compound, space group, theory, remark, excess enthalpy over a mechanical mixture of Pm-3m BaSnO3 and Pm-3m BaPbO3 [meV/atom]
Ba2SnPbO6, No. 225, MS-PBEl, doubtful: the cell and its end members may not have kept one structure, 5.642